| Crystal | Space group | Functional | Result | observed |
|---|---|---|---|---|
| MgHg2SSe2 | P3m1 | DFT (r2SCAN) | density 7.772 g/cm³; mean distance to the nearest neighbour 2.759 Å; lattice constant a 3.947 Å; lattice constant c 9.745 Å; mean distance from the Hg site to its 6 nearest neighbours 2.847 Å | - |
| Nb5W4Cr | P4/mmm | DFT (r2SCAN) | density 12.65 g/cm³; mean distance to the nearest neighbour 2.766 Å; lattice constant a 3.201 Å; lattice constant c 16.04 Å; mean distance from the Cr site to its 8 nearest neighbours 2.723 Å | - |
| Ag3PS4 | P-43m | DFT-PBEsol | density 4.794 g/cm³; mean distance to the nearest neighbour 2.237 Å; lattice constant a 5.510 Å; mean distance from the Ag site to its 4 nearest neighbours 2.506 Å | - |
| ordered TiSSe0.5Te0.5 | Cm | r2SCAN+rVV10 | density 4.557 g/cm³; mean distance to the nearest neighbour 2.493 Å; lattice constant a 13.80 Å; lattice constant b 3.513 Å; lattice constant c 6.122 Å; β of the conventional cell 115.8 ° | - |
| TiPtAl2 | P4/mmm | DFT (r2SCAN) | density 8.101 g/cm³; mean distance to the nearest neighbour 2.690 Å; lattice constant a 2.908 Å; lattice constant c 7.198 Å; mean distance from the Pt site to its 8 nearest neighbours 2.645 Å | - |
| LiRuO3 | R-3 | DFT (r2SCAN) | density 4.925 g/cm³; mean distance to the nearest neighbour 1.963 Å; lattice constant a 5.162 Å; lattice constant c 13.68 Å; mean distance from the Li site to its 6 nearest neighbours 2.201 Å | - |
| Pb2ErSbO6 | Fm-3m | DFT-PBEsol | density 9.303 g/cm³; mean distance to the nearest neighbour 2.188 Å; lattice constant a 8.295 Å; mean distance from the Sb site to its 6 nearest neighbours 1.977 Å | - |
| Ta2SnS4Se2 | P3m1 | r2SCAN+D3(BJ) | density 6.465 g/cm³; mean distance to the nearest neighbour 2.553 Å; lattice constant a 3.442 Å; lattice constant c 19.20 Å; mean distance from the Sn site to its 6 nearest neighbours 2.664 Å | - |
| CuIn3Sb2S2 | P-4m2 | DFT (r2SCAN) | density 5.367 g/cm³; mean distance to the nearest neighbour 2.587 Å; lattice constant a 4.388 Å; lattice constant c 11.50 Å; mean distance from the S site to its 4 nearest neighbours 2.487 Å | - |
| Mg2SSe | C2/c | DFT (r2SCAN) | density 3.499 g/cm³; mean distance to the nearest neighbour 2.620 Å; lattice constant a 7.546 Å; lattice constant b 15.08 Å; lattice constant c 6.522 Å; β of the conventional cell 125.3 ° | - |
| TaNi4Al3 | P4/mmm | DFT (r2SCAN) | density 8.385 g/cm³; mean distance to the nearest neighbour 2.490 Å; lattice constant a 2.829 Å; lattice constant c 12.29 Å; mean distance from the Ni site to its 14 nearest neighbours 2.690 Å | - |
| CaTiH6 | R-3 | DFT-PBEsol | density 1.927 g/cm³; mean distance to the nearest neighbour 1.854 Å; lattice constant a 4.224 Å; lattice constant c 15.72 Å; mean distance from the H site to its first shell of neighbours 1.808 Å | - |
| BaLi2GeS4 | P-421m | DFT-PBEsol | density 3.098 g/cm³; mean distance to the nearest neighbour 2.465 Å; lattice constant a 5.887 Å; lattice constant c 10.89 Å | BaLi2GeS4 (tetragonal, I-42m): density = 3.303 g/cm³ (calculated from X-ray cell) |
| Ni8In2Sb | C2/m | DFT-PBEsol | density 9.402 g/cm³; mean distance to the nearest neighbour 2.396 Å; lattice constant a 6.722 Å; lattice constant b 12.73 Å; lattice constant c 4.377 Å; β of the conventional cell 129.3 ° | - |
| Ti2Rh2Co2ZnAl | Pmmm | DFT (r2SCAN) | density 8.169 g/cm³; mean distance to the nearest neighbour 2.557 Å | - |
| InPbSb | Cm | DFT-PBEsol | density 8.597 g/cm³; mean distance to the nearest neighbour 3.024 Å; lattice constant a 6.680 Å; lattice constant b 6.068 Å; lattice constant c 8.688 Å; β of the conventional cell 103.2 ° | - |
| Sr2Cu2CdO2Se2 | I4/mmm | DFT-PBEsol | density 6.276 g/cm³; mean distance to the nearest neighbour 2.420 Å; lattice constant a 4.261 Å; lattice constant c 17.62 Å; mean distance from the Cd site to its 4 nearest neighbours 2.131 Å | - |
| MoPt2Cd | P4/mmm | DFT (r2SCAN) | density 15.45 g/cm³; mean distance to the nearest neighbour 2.759 Å; lattice constant a 2.816 Å; lattice constant c 8.114 Å; mean distance from the Mo site to its 12 nearest neighbours 2.766 Å | - |
| GaAl4N2P3 | R3m | DFT (r2SCAN) | density 3.039 g/cm³; mean distance to the nearest neighbour 2.101 Å; lattice constant a 3.576 Å; lattice constant c 44.18 Å; mean distance from the P site to its 4 nearest neighbours 2.290 Å | - |
| SnCl3F3Si | C2/m | r2SCAN+D3(BJ) | density 2.739 g/cm³; mean distance to the nearest neighbour 1.987 Å; lattice constant a 12.71 Å; lattice constant b 9.872 Å; lattice constant c 6.126 Å; β of the conventional cell 102.0 ° | - |
| Co2Pt2CuRu2 | Pm | DFT (r2SCAN) | density 13.81 g/cm³; mean distance to the nearest neighbour 2.530 Å; lattice constant a 4.634 Å; lattice constant b 2.670 Å; lattice constant c 15.11 Å; β of the conventional cell 95.31 ° | - |
| ordered Cs1.5Rb0.5KP | P3m1 | hybrid DFT (HSE06) | density 3.123 g/cm³; mean distance to the nearest neighbour 3.538 Å; lattice constant a 5.827 Å; lattice constant c 11.29 Å; mean distance from the P site to its 11 nearest neighbours 3.703 Å | - |
| Cu2NiSn | P4/mmm | DFT (r2SCAN) | density 9.403 g/cm³; mean distance to the nearest neighbour 2.618 Å; lattice constant a 3.702 Å; lattice constant c 3.924 Å; mean distance from the Cu site to its 12 nearest neighbours 2.671 Å | - |
| Rb2SnSe2O8 | R-3m | hybrid DFT (HSE06) | density 4.449 g/cm³; mean distance to the nearest neighbour 1.881 Å; lattice constant a 5.811 Å; lattice constant c 22.04 Å; mean distance from the Sn site to its 6 nearest neighbours 2.629 Å | - |
| AlS | P-3m1 | HSE06+D3 | density 2.208 g/cm³; mean distance to the nearest neighbour 2.305 Å; lattice constant a 3.558 Å; lattice constant c 8.098 Å; mean distance from the Al site to its first shell of neighbours 2.305 Å | - |
| RuCo3Al4 | P4/mmm | DFT (r2SCAN) | density 6.775 g/cm³; mean distance to the nearest neighbour 2.480 Å; lattice constant a 4.057 Å; lattice constant c 5.745 Å; mean distance from the Co site to its 12 nearest neighbours 2.611 Å | - |
| InCoS2 | P6_3/mmc | DFT (r2SCAN) | density 5.348 g/cm³; mean distance to the nearest neighbour 2.351 Å; lattice constant a 3.339 Å; lattice constant c 15.30 Å; mean distance from the In site to its 2 nearest neighbours 2.684 Å | - |
| Ca2HgO3 | P-3m1 | DFT-PBEsol | density 6.587 g/cm³; mean distance to the nearest neighbour 2.374 Å; lattice constant a 3.431 Å; lattice constant c 8.130 Å; mean distance from the Hg site to its 6 nearest neighbours 2.446 Å | - |
| ordered Ba0.5Ca0.5CuAs | P-3m1 | DFT (r2SCAN) | density 5.626 g/cm³; mean distance to the nearest neighbour 2.718 Å; lattice constant a 4.252 Å; lattice constant c 8.565 Å; mean distance from the Cu site to its 3 nearest neighbours 2.455 Å | - |
| CsAuO | Cmcm | hybrid DFT (HSE06) | density 5.989 g/cm³; mean distance to the nearest neighbour 2.328 Å; lattice constant a 5.698 Å; lattice constant b 11.00 Å; lattice constant c 6.118 Å; mean distance from the O site to its 2 nearest neighbours 2.011 Å | CsAuO (tetragonal, KAgO type, I-4): density = 7.21 g/cm³ (X-ray) |
| Sn2MnSe3S3 | Cm | rVV10 | density 4.877 g/cm³; mean distance to the nearest neighbour 2.552 Å; lattice constant a 13.40 Å; lattice constant b 3.726 Å; lattice constant c 8.754 Å; β of the conventional cell 103.0 ° | - |
| BaAs2Cl8 | C2/m | r2SCAN+D3(BJ) | density 3.144 g/cm³; mean distance to the nearest neighbour 2.406 Å; lattice constant a 12.36 Å; lattice constant b 6.625 Å; β of the conventional cell 90.69 °; mean distance from the Cl site to its first shell of neighbours 2.356 Å | - |